dried amorphous SiO2, with strained, exposed Si and 1.4 free OH per nm², reaction MoOCl4 → MoOCl4* (with its Mo=O added across a bond of the surface's Si, which opens), 1.45 nm² cell, gas at 10 Pa; transition-state theory on optB88-vdW//r2SCAN+rVV10 (remark: r2SCAN+rVV10 missed its lab check on sticking probabilities; one patch of a glass that a learned potential made; the product can fall back, so it assumes a further step that takes 1 s; the slab has a lower form; with estimated vibrations); log10 of net reaction events per site per second at 150 °C, disregarding competing reactions: 3.5; log10 of net reaction events per site per second at 250 °C, disregarding competing reactions: 1.1; log10 of net reaction events per site per second at 350 °C, disregarding competing reactions: -1.3; log10 of net reaction events per site per second at 450 °C, disregarding competing reactions: -3.0
amorphous Si3N4 with 4.3 NH2 and 4.3 NH per nm², reaction N-H* + ZrCp(NMe2)3 → N-Zr(NMe2)3* + CpH (ZrCp(NMe2)3 = (cyclopentadienyl)tris(dimethylamido)zirconium), 1.16 nm² cell, gas at 10 Pa; transition-state theory on rev-vdW-DF2//r2SCAN+rVV10 (remark: this method missed its lab check on sticking probabilities; includes a surface proton's move; its edge-sharing tetrahedra may be unusually reactive; one patch of a glass that a learned potential made; the slab has a lower form; with estimated vibrations); log10 of net reaction events per site per second at 150 °C, disregarding competing reactions: -9.9; log10 of net reaction events per site per second at 250 °C, disregarding competing reactions: -8.8; log10 of net reaction events per site per second at 350 °C, disregarding competing reactions: -8.1; log10 of net reaction events per site per second at 450 °C, disregarding competing reactions: -7.5